DFT results

Task: estimate the hybrid DFT (HSE06) result for Rb6TeSF2 in Fm-3m, no. 225 (remark: doubtful: the cell and its end members may not have kept one structure).
Answer: energy of mixing from Rb3TeF and Rb3SF in the Pm-3m structure 7.358 meV/atom